Computed values

Calculations on a C atom (in C12H31MoN4; bonded to 3 H and C; one of 6 alike) of reacted Mo(NtBu)2(NMe2)2 (turned into C12H31MoN4 (with H from the slab, on O)) on amorphous SiO2 with 4.1 OH per nm² (coverage 0.34 per nm²) with r²SCAN ΔSCF on r²SCAN+rVV10 geometries (remark: not checked against measurements; one small patch, and a learned potential made the glass; the surface is metastable, as it has a lower form; other products may be lower) yield a core-level C 1s binding-energy shift (relative to C bonded to 3 H and C in gaseous Mo(NtBu)2(NMe2)2) of -0.03 eV, an initial-state part of the C 1s shift (relative to C bonded to 3 H and C in gaseous Mo(NtBu)2(NMe2)2) of 0.37 eV and a final-state (screening) part of the C 1s shift (relative to C bonded to 3 H and C in gaseous Mo(NtBu)2(NMe2)2) of -0.40 eV.
Calculations on the intermediate in the aqueous cleavage of the Si-Si bond of Si(BH3⁻)(SiH3)(OH)-SiH3 (a cluster model of silicon with boron) by F⁻ (3 further explicit waters, etchant at 1 mol/L, direct path with no adduct; at this point: with the bond broken and a new group on the center) with B3LYP-D4/C-PCM (remark: continuum solvation is poor at so high a charge) yield an interatomic distance r(Si-Si) for the bond to the departing group of 4.179 Å, a silicon–fluorine distance in the new bond of 1.673 Å and an angle between the newly formed bond and the leaving-group bond of 87 degrees.
With LDA on r²SCAN+rVV10 geometries, we obtain for a slab model of the tetragonal ZrO2 (112) surface (P42/nmc, free-standing, 6 cation layers) (hkl relative to a 3.6 Å × 3.6 Å × 5.2 Å cell, unpassivated, symmetry enforced) (remark: not checked against measurements; keeps its phase only while its symmetry is held) a surface energy (mean of both faces) of 1.77 J/m², a total energy relative to the bulk m-phase (P21/c) of 736.7 meV per cation and a magnitude of the vacuum potential step across the slab of 0.00 eV.
Calculations on an O atom (bonded to 1 In, 1 Ga and 2 Zn; 3.16 Å from the defect) at an O vacancy holding one H (charge -1; as H on metal; the missing O was bonded to 1 Ga and 2 Zn; nearest metals Ga at 1.8 Å, Zn at 2.1 Å, In at 2.5 Å, Zn at 3.0 Å and Zn at 3.4 Å) in amorphous InGaZnO4 with DFT-r2SCAN (remark: such values missed their lab check; a learned potential made the glass; metals trap two of the electrons, and in HSE06 such forms are almost never as stable as charge +1; includes a lasting rearrangement of the glass; the sign means little, as η is near 1) yield a ¹⁷O NMR quadrupolar coupling parameter C_Q of -2.86 MHz and a η_Q of 0.96.